{"compound": "Ni atom inserted into amorphous ZrO₂", "system": "charge +2, Fermi level at the gap centre, ⟨lowest-energy site⟩ averaged over the simulation cells", "method": "DD-PBE0 on r2SCAN geometries", "remark": "not checked against measurements; a learned potential made the glass", "solution energy relative to a free nickel atom [eV]": -4.52}
{"compound": "adsorbate-free wurtzite-type ZnO(10-10)", "system": "Si atom (in H4Si2; bonded to 2 H and Si, and to O of the surface; one of 2 alike) of reacted Si2H6 (split into H4Si2 (on O and Zn) and 2 × H (on Zn)), at a coverage of 0.75/nm²", "method": "r2SCAN ΔSCF on r2SCAN+rVV10 geometries", "remark": "its lab check passed, but had no case like this; other products may be lower", "Si 2p3/2 binding energy (referenced to the vacuum level of the adsorbate-free surface, calibrated to one measured line) [eV]": 106.42}
{"compound": "hexagonal lanthanum(III) oxide", "space_group": "P-3m1", "system": "Co interstitial, most stable configuration on the diffusion path", "method": "HSE", "remark": "not checked against measurements", "relaxation volume for q = +1, E_F at the VBM [Å^3]": 6.5, "V_rel (q = +1, E_F = CBM) [Å^3]": 7.4}
{"compound": "otherwise clean (10-10)-oriented AlN surface", "system": "reaction H2O(g) + H* → OH* + H2(g) (exchange with a surface group; the molecule's H atom bonds to the surface group's H atom, and the rest of the molecule stays on the surface) at a surface Al atom, A = 1.23 nm² per surface cell", "method": "HSE06-D3(BJ)//r2SCAN+rVV10", "remark": "not checked against measurements", "energy barrier measured from the adsorbed state [eV]": 0.66, "apparent barrier referenced to separated reactants [eV]": -0.87, "backward barrier from the adsorbed products [eV]": 0.45}
{"compound": "cubic yttrium(III) oxide", "system": "Ge–Zr complex (Ge(Y)–Zr(Y)), charge +1, spin 1/2, on the Y site with 6 O at a mean 2.28 Å and the Y site with 6 O at a mean 2.28 Å, about C1 symmetry, nucleus: O with 3 Y at 2.23 to 2.26 Å and 1 Ge at 2.46 Å, 2.46 Å from the atom with the most spin", "method": "PBEsol on HSE06 geometries", "remark": "this charge is never the stable one", "¹⁷O A_iso [MHz]": -42.9, "A_dip(¹⁷O) (A∥ = A_iso + 2A_dip) [MHz]": -13.8, "¹⁷O nuclear quadrupole coupling e²Qq/h [MHz]": -1.64, "N↑ − N↓ in the atom's Voronoi cell [electrons]": 0.101}
{"compound": "V_P near the interface of a HfO₂ layer on the In-terminated InP(001) surface", "system": "2.0 Å into the InP from interface 2, the lower cation-terminated (001) face of InP against HfO2, at a site bonded to 4 In", "method": "r²SCAN", "remark": "one site in one model; the same calculation in HSE06 missed its lab check", "Hubbard U of the defect level, U_eff, with q = +2 as the middle charge state [eV]": -0.32}
{"compound": "the reactant complex of the gas-phase ligand exchange Hf(CH3)2I2 + Al(CH3)3 → Hf(CH3)3I + Al(CH3)2I", "system": "singlet", "method": "ωB97X-D3(BJ)", "Hf–I distance (bond broken in the reaction) [Å]": 2.70, "Mayer bond order for the hafnium–iodine bond that undergoes cleavage in the reaction": 1.20, "Al–C distance (bond broken in the reaction) [Å]": 2.04, "Mayer bond order for the aluminum–carbon bond that undergoes cleavage in the reaction": 0.72, "hafnium–carbon distance for the bond that the reaction forms [Å]": 2.55, "Mayer bond order of the Hf–C bond formed in the reaction": 0.45}
{"compound": "MgO", "space_group": "Fm-3m", "system": "Li on Mg's site next to a vacancy of Mg, charge -1, spin 1, about C2v symmetry, nucleus: O with 5 Mg at 2.02 to 2.07 Å, 3.06 Å from the atom with the most spin, mean of 2 alike", "method": "HSE", "¹⁷O A-tensor eigenvalue of smallest magnitude [MHz]": -0.10, "intermediate-magnitude principal value of the ¹⁷O hyperfine tensor [MHz]": 1.42, "¹⁷O principal hyperfine coupling constant (largest in magnitude) [MHz]": -13.7, "core correction A_1c to the ¹⁷O Fermi-contact hyperfine coupling [MHz]": 4.49}